Calculated properties

HISS run on a Si dangling bond (backed by two O and one Si) with B in place of the Si near the interface of SiO2 on Si(001) (model 2), 0.9 Å into the amorphous SiO2 from interface 1 (remark: one site in one model; the defect moves or rebonds away from this site; not checked against measurements) finished: passivation reaction energy (negative if exothermic) exchanging atoms with α-rhombohedral B and Si (Fermi level at mid-gap of Si) = 0.58 eV